{"formula": "AgGeF5", "sg": "C2/c, monoclinic", "xc": "DFT (r2SCAN)", "band gap pressure coefficient [meV/GPa]": 44.3, "calculated band-gap deformation potential dE_g/d ln V [eV]": -0.91, "calculated direct-gap volume deformation potential a_V [eV]": -1.03, "hydrostatic bulk modulus [GPa]": 20.6}
{"formula": "TlTaTeO6", "sg": "P312, trigonal", "xc": "DFT (r2SCAN)", "closest Te–O contact distance [Å]": 1.94, "closest Ta–O contact distance [Å]": 2.00, "closest Tl–O contact distance [Å]": 2.88}
{"formula": "Fe3Rh2", "sg": "I4/mmm", "xc": "DFT (r2SCAN)", "perceptual lightness L*": 80, "color coordinate a*": 0.00, "b* value": -2, "chroma in the CIE L*a*b* colour space": 2}
{"formula": "AgTlAt2", "sg": "I4/mcm", "xc": "r²SCAN+rVV10", "Ag 4d orbital occupancy per atom": 9.9, "silver 4d band centre (filled states only, valence band top at zero) [eV]": -3.06, "Tl 6s orbital occupancy per atom": 1.9, "thallium 6s band centre (filled states only, valence band top at zero) [eV]": -4.70, "Tl 6p orbital occupancy per atom": 1.0, "thallium 6p band centre (filled states only, valence band top at zero) [eV]": -3.70}
{"formula": "Y2Pt3AgSn4", "sg": "P-4m2", "xc": "DFT (r2SCAN)", "abs. cross section per particle volume (small sphere in water, 400–700 nm) [μm²/μm³]": 19, "abs. cross section per particle volume (small sphere in water, 700–1350 nm) [μm²/μm³]": 7.9}
{"formula": "Zr2Mo4C3As3", "sg": "C2/c, monoclinic", "xc": "DFT (r2SCAN)", "E_f [eV atom⁻¹]": -0.50}
{"formula": "La2PdAg", "sg": "P21/m", "xc": "DFT (r2SCAN)", "EFG V_zz (Pd) [×10²¹ V/m²]": 5.53, "EFG asymmetry parameter η at the Pd site": 0.37, "Pd NQCC (absolute value) [MHz]": 88.3, "highest NQR transition frequency for Pd [MHz]": 25.8, "EFG V_zz (Ag) [×10²¹ V/m²]": 6.75, "EFG asymmetry parameter η at the Ag site": 0.33}
{"formula": "CuTaNbS4", "sg": "P3m1, trigonal", "xc": "r²SCAN+rVV10", "Ta NQCC (absolute value) [MHz]": 829, "highest NQR transition frequency for Ta [MHz]": 178, "EFG V_zz (Nb) [×10²¹ V/m²]": -1.23, "EFG asymmetry parameter η at the Nb site": 0.00, "Nb NQCC (absolute value) [MHz]": 9.55, "highest NQR transition frequency for Nb [MHz]": 1.59}